Q: What does PBE+D3(BJ) give for a neutral Hf vacancy (next to 6 Se) in HfSeTe (P3m1) (36-atom cell)?
A: The density of states within about 0.4 eV of the Fermi level is 0.405 states/eV per atom.

Q: What does GGA-PBEsol give for the Vac$_\text{O}^{0}$ defect (3-fold site) in monoclinic magnesium titanium trioxide (C2/m, no. 12) (30-atom cell)?
A: The net spin moment of the cell is 2 μB and the largest spin moment on one atom is 0.344 μB.

Task: estimate the r²SCAN+D3(BJ) result for the Vac$_\text{Nb}^{0}$ defect (site 1 of 2) in monoclinic Nb-Mo-Ir-Pt compound Nb$_2$Mo$_4$IrPt (Pm, no. 6) (32-atom cell).
Answer: density of states within about 0.4 eV of the Fermi level 0.918 states/eV per atom

Q: What does HSE06@PBE give for trigonal SnHfS$_2$Se$_2$ (P3m1, no. 156)?
A: The calculated widest gap near the Fermi level is 1.385 eV and the calculated gap between filled and empty levels is 1.385 eV.

Task: estimate the GGA-PBE result for monoclinic tantalum selenide Ta$_3$Se$_4$ (C2/m, no. 12).
Answer: mean distance from Se to its 4 nearest neighbours 2.655 Å

Q: What does vdW-DF-cx give for tetragonal Ta-Nb-Ru compound TaNbRu$_6$ (P4/mmm, no. 123)?
A: The density of states within about 0.4 eV of the Fermi level is 1.064 states/eV per atom.

Q: What does PW91 give for hexagonal Hf-Ti compound HfTi$_2$ (11$\bar{2}$0) (P$\bar{6}$m2, no. 187) (7.0 Å film)?
A: The calculated band gap is 0.00 eV.

Task: estimate the SevenNet-0 (machine-learned potential) result for the O$_\text{N}$ defect (next to 3 Al and 3 Sc) in trigonal scandium indium aluminum nitride ScInAlN$_3$ (P3m1, no. 156) (1 in 12).
Answer: substitution energy -2.49 eV